Within r2SCAN+rVV10, a surface N atom (bonded to 3 Al, and to Mo of the adsorbate; 0.1 Å above the adsorbate-free surface's top heavy atom) beside intact adsorbed MoO2Cl2 on clean (10-10)-oriented AlN surface (coverage 1.08 per nm²) (remark: partly dissociated, with a bond stretched by over 18%; at best metastable, as a reacted form is lower) is found to have a smallest bond length d(N–Al) of 1.96 angstrom, a longest N-Al bond distance of 1.97 angstrom and a surface–adsorbate N–Mo bond length of 1.94 angstrom.